First-principles data

r2SCAN+SOC predicts that the (11-20) surface of In2GaAlP4 in P3m1 (6.1 Å film) (remark: doubtful: it includes the strain energy of another functional's geometry) has a specific surface energy of 0.75 J m-2.
PBE+U gives the (010) surface of alpha-V2O5 in Pmmn (17.3 Å film) (remark: doubtful: it includes the strain energy of another functional's geometry) a specific surface energy of 0.61 J m-2.
PET-OMat-S (machine-learned potential) gives the (110) face of cubic Sr<sub>2</sub>InPO<sub>6</sub> in #225 (t<sub>film</sub> = 10.9 Å) a specific surface energy of 1.39 J m-2.
PBE gives the (100) face of orthorhombic ordered PbS<sub>0.5</sub>Se<sub>0.5</sub> in #31 (t<sub>film</sub> = 8.6 Å) (remark: doubtful: it includes the strain energy of another functional's geometry) a specific surface energy of 0.24 J m-2.
revPBE+U predicts that the (110) face of gamma-CuBr (t<sub>film</sub> = 7.9 Å) (remark: doubtful: it includes the strain energy of another functional's geometry) has a specific surface energy of 0.09 J m-2.
PBEsol gives the (110) face of tetragonal PbBi in #123 (t<sub>film</sub> = 9.8 Å) a specific surface energy of 0.42 J m-2.
PW91 gives the (11-20) face of trigonal ordered ZnSe<sub>0.5</sub>Te<sub>0.5</sub> in #156 (t<sub>film</sub> = 4.1 Å) (remark: doubtful: it includes the strain energy of another functional's geometry) a specific surface energy of 0.24 J m-2.
Buckingham (force field) predicts that the (100) face of TiO<sub>2</sub>-II (t<sub>film</sub> = 4.6 Å) has a specific surface energy of 2.42 J m-2. Experimentally, TiO2 (rutile, P42/mnm) has a mean surface energy of 2.2 J/m² (calorimetry).
PBE predicts that the (100) face of tetragonal HfSiSe in #129 (t<sub>film</sub> = 8.9 Å) has a specific surface energy of 1.72 J m-2.
LDA predicts that the (100) face of orthorhombic TiTaSi<sub>2</sub> in #71 (t<sub>film</sub> = 8.9 Å) (remark: doubtful: it includes the strain energy of another functional's geometry) has a specific surface energy of 2.43 J m-2.
LDA predicts that the (11-20) surface of HfZrC2 in R-3m (9.9 Å film) (remark: doubtful: it includes the strain energy of another functional's geometry) has a specific surface energy of 3.90 J m-2.
PW91 predicts that the (010) face of M'-type YTaO<sub>4</sub> (t<sub>film</sub> = 16.3 Å) (remark: doubtful: it includes the strain energy of another functional's geometry) has a specific surface energy of 0.56 J m-2.
PBE predicts that the (100) face of orthorhombic Ta<sub>2</sub>O<sub>5</sub> in #65 (t<sub>film</sub> = 9.7 Å) has a specific surface energy of 0.70 J m-2.
PET-OMat-S (machine-learned potential) gives the (010) face of monoclinic Al<sub>4</sub>P<sub>2</sub>AsSb in #8 (t<sub>film</sub> = 10.1 Å) a specific surface energy of 0.64 J m-2.
PET-MAD-S 1.6 (machine-learned potential) gives the (110) face of tetragonal Ti<sub>2</sub>VC<sub>2</sub>N in #107 (t<sub>film</sub> = 6.3 Å) a specific surface energy of 1.59 J m-2.
r²SCAN gives the (010) surface of Fe3CoPdNi in Cm (7.2 Å film) (remark: doubtful: it includes the strain energy of another functional's geometry) a specific surface energy of 2.26 J m-2.